formula & space group & experiment & theory & result \\
\hline
hexagonal EuNiP & P$\bar{6}$m2, No. 187 & - & DFT (r2SCAN) & crystallographic density D$_{x}$ 7.23 g cm⁻³; E$_{hull}$ (compound itself excluded from the hull) 7 meV atom⁻¹; cohesive energy per atom 4.49 eV atom⁻¹; total DOS at the Fermi energy 0.94 per eV per atom \\
rhombohedral magnesium orthotellurate & R$\bar{3}$, No. 148 & density 4.45 g/cm³ (single crystal, X-ray density, X-ray diffraction) & DFT (r2SCAN) & crystallographic density D$_{x}$ 4.47 g cm⁻³; E$_{hull}$ (compound itself excluded from the hull) -49 meV atom⁻¹; cohesive energy per atom 4.78 eV atom⁻¹ \\
monoclinic CaHf$_{11}$N$_{16}$Rb$_{2}$ & P2$_{1}$/c, No. 14 & - & DFT (r2SCAN) & crystallographic density D$_{x}$ 8.75 g cm⁻³; E$_{hull}$ (compound itself excluded from the hull) 22 meV atom⁻¹; cohesive energy per atom 6.73 eV atom⁻¹ \\
orthorhombic tribarium diarsenide & Cmcm, No. 63 & Ba3As2 (phase not stated): density 4.1 g/cm³ (288 K) & r²SCAN+rVV10 & crystallographic density D$_{x}$ 4.72 g cm⁻³; E$_{hull}$ (compound itself excluded from the hull) 397 meV atom⁻¹; cohesive energy per atom 3.52 eV atom⁻¹ \\
RbI7 & Pc & - & r²SCAN+rVV10 & crystallographic density D$_{x}$ 4.49 g cm⁻³; cohesive energy per atom 1.80 eV atom⁻¹ \\
KTaO3 & Pm-3m & density 7.022 g/cm³ (cubic perovskite, calculated from crystal structure) & r²SCAN+rVV10 & crystallographic density D$_{x}$ 7.05 g cm⁻³; E$_{hull}$ (compound itself excluded from the hull) -96 meV atom⁻¹; cohesive energy per atom 6.55 eV atom⁻¹ \\
RuRh5AsP2 & Imm2 & - & DFT (r2SCAN) & crystallographic density D$_{x}$ 9.63 g cm⁻³; cohesive energy per atom 5.44 eV atom⁻¹; total DOS at the Fermi energy 0.441 per eV per atom \\
trigonal Pd$_{2}$Te$_{4}$Zr & P$\bar{3}$m1, No. 164 & - & r²SCAN+rVV10 & crystallographic density D$_{x}$ 8.19 g cm⁻³; E$_{hull}$ (compound itself excluded from the hull) 113 meV atom⁻¹; cohesive energy per atom 4.11 eV atom⁻¹; total DOS at the Fermi energy 0.49 per eV per atom \\
gamma-caesium lead iodide & Pnma, No. 62 & - & r²SCAN+rVV10 & crystallographic density D$_{x}$ 5.12 g cm⁻³; E$_{hull}$ (compound itself excluded from the hull) 26 meV atom⁻¹; cohesive energy per atom 2.82 eV atom⁻¹ \\
monoclinic LuPt$_{2}$Si$_{2}$ & C2/m, No. 12 & - & DFT (r2SCAN) & crystallographic density D$_{x}$ 12.15 g cm⁻³; cohesive energy per atom 6.04 eV atom⁻¹; total DOS at the Fermi energy 0.277 per eV per atom \\
orthorhombic Al$_{2}$CaO$_{6}$Th & Pmn2$_{1}$, No. 31 & - & DFT (r2SCAN) & crystallographic density D$_{x}$ 6.68 g cm⁻³; E$_{hull}$ (compound itself excluded from the hull) 27 meV atom⁻¹; cohesive energy per atom 6.78 eV atom⁻¹ \\
tetragonal Ir$_{2}$RaSi$_{2}$ & I4/mmm, No. 139 & - & DFT (r2SCAN) & crystallographic density D$_{x}$ 10.21 g cm⁻³; E$_{hull}$ (compound itself excluded from the hull) 46 meV atom⁻¹; cohesive energy per atom 5.83 eV atom⁻¹; total DOS at the Fermi energy 0.24 per eV per atom \\
Na2S & Pnma & Na2S (Fm-3m): density 1.86 g/cm³ (298 K), cohesive energy 2.94 eV per atom (heats of formation) & DFT (r2SCAN) & crystallographic density D$_{x}$ 2.04 g cm⁻³; E$_{hull}$ (compound itself excluded from the hull) 35 meV atom⁻¹; cohesive energy per atom 2.94 eV atom⁻¹ \\
orthorhombic GeRhTa & Pnma, No. 62 & - & DFT (r2SCAN) & crystallographic density D$_{x}$ 12.95 g cm⁻³; E$_{hull}$ (compound itself excluded from the hull) 27 meV atom⁻¹; cohesive energy per atom 6.35 eV atom⁻¹; total DOS at the Fermi energy 0.17 per eV per atom \\
hexagonal CaCu$_{3}$Si$_{3}$Th$_{2}$ & P$\bar{6}$m2, No. 187 & - & DFT (r2SCAN) & crystallographic density D$_{x}$ 7.17 g cm⁻³; E$_{hull}$ (compound itself excluded from the hull) 5 meV atom⁻¹; cohesive energy per atom 5.03 eV atom⁻¹; total DOS at the Fermi energy 0.38 per eV per atom \\
Y5Ni2Sn & I4/mcm & - & DFT (r2SCAN) & crystallographic density D$_{x}$ 5.73 g cm⁻³; E$_{hull}$ (compound itself excluded from the hull) 34 meV atom⁻¹; cohesive energy per atom 4.60 eV atom⁻¹; total DOS at the Fermi energy 0.97 per eV per atom \\